Simulation summary

two-atom system of uncharged Mg and I in free space, lowest state found, referenced to the free atoms | scalar-relativistic CCSD(T) (remark: not checked against measurements) | energy relative to the separated atoms at R = 1.8 Å: 4.358 eV | energy relative to the separated atoms at R = 2 Å: 0.539 eV | energy relative to the separated atoms at R = 2.2 Å: -1.250 eV | energy relative to the separated atoms at R = 2.4 Å: -1.945 eV
an isolated pair of neutral Sc and Mo atoms, lowest electronic state found, relative to the separate atoms | scalar-relativistic ωB97M-V (remark: not checked against measurements) | energy relative to the separated atoms at R = 0.6 Å: 875.8 eV | energy relative to the separated atoms at R = 0.7 Å: 521.5 eV | energy relative to the separated atoms at R = 0.8 Å: 305.8 eV | energy relative to the separated atoms at R = 0.9 Å: 181.8 eV | energy relative to the separated atoms at R = 1 Å: 111.5 eV | energy relative to the separated atoms at R = 1.1 Å: 69.12 eV
an isolated pair of neutral O and Rb atoms, lowest electronic state found, relative to the separate atoms | scalar-relativistic LDA (remark: not checked against measurements) | energy relative to the separated atoms at R = 0.45 Å: 842.8 eV | energy relative to the separated atoms at R = 0.5 Å: 625.6 eV | energy relative to the separated atoms at R = 0.6 Å: 364.0 eV | energy relative to the separated atoms at R = 0.7 Å: 215.5 eV | energy relative to the separated atoms at R = 0.8 Å: 125.5 eV | energy relative to the separated atoms at R = 0.9 Å: 72.35 eV
two-atom system of uncharged Sc and Ag in free space, lowest state found, referenced to the free atoms | scalar-relativistic CCSD(T) (remark: not checked against measurements) | energy relative to the separated atoms at R = 0.3 Å: 6736.4 eV | energy relative to the separated atoms at R = 0.35 Å: 4524.8 eV | energy relative to the separated atoms at R = 0.4 Å: 3168.7 eV | energy relative to the separated atoms at R = 0.45 Å: 2290.1 eV | energy relative to the separated atoms at R = 0.5 Å: 1697.9 eV | energy relative to the separated atoms at R = 0.6 Å: 980.1 eV